Computed values

Q: What does PET-OMat-S (machine-learned potential) give for Sn6Pb5Si (P1)?
A: The formation enthalpy is 0.19 eV/atom.

Task: estimate the PBE+D3(BJ) result for ordered SnS1.5Se0.5 (P3m1).
Answer: formation enthalpy -0.48 eV/atom

Q: What does SevenNet-l3i5 (machine-learned potential) give for Pb3Zr2O7 (I4/mmm)?
A: The formation enthalpy is -2.13 eV/atom.

Q: What does BLYP give for WTi3Si4 (Pmm2) (remark: doubtful: it includes the strain energy of another functional's geometry)?
A: The formation enthalpy is -0.14 eV/atom.

Task: estimate the DFT-LDA result for Mo3Ni3Ge2Si (P-6).
Answer: formation enthalpy -0.32 eV/atom

Task: estimate the rVV10 result for In2Ge2O5 (P-3m1).
Answer: formation enthalpy -1.22 eV/atom

Task: estimate the GGA-PBE result for Sr2ZrPbO6 (Amm2).
Answer: formation enthalpy -2.45 eV/atom

Task: estimate the GGA-PBEsol result for SrMg2CO (P3m1).
Answer: formation enthalpy -0.75 eV/atom

Task: estimate the GGA-PBE result for Pr3Co7B2 (P63/mmc).
Answer: formation enthalpy -0.18 eV/atom

Q: What does r²SCAN give for ordered Ta0.375Nb0.625N (Pm) (remark: doubtful: it includes the strain energy of another functional's geometry)?
A: The formation enthalpy is -1.28 eV/atom.

Q: What does MACE-MPA-0 (machine-learned potential) give for SrBaTi2O6 (P4/mmm)?
A: The formation enthalpy is -3.25 eV/atom.

Q: What does PBE+D3(BJ) give for mercuric oxide (P3221)?
A: The formation enthalpy is -0.35 eV/atom.
Experimentally, HgO (P3221) has a formation enthalpy of -89.54 kJ/mol (red hexagonal).

Task: estimate the PET-OMat-S (machine-learned potential) result for Sn2CGe (R3m).
Answer: formation enthalpy 0.63 eV/atom

Q: What does SevenNet-l3i5 (machine-learned potential) give for Ga2Al2GeO8 (Cm)?
A: The formation enthalpy is -2.25 eV/atom.

Q: What does PBE+D3(BJ) give for LiLaSn2O6 (Pmm2) (remark: doubtful: it includes the strain energy of another functional's geometry)?
A: The formation enthalpy is -2.16 eV/atom.

Q: What does MACE-MPA-0 (machine-learned potential) give for BVC2 (R3m)?
A: The formation enthalpy is 0.35 eV/atom.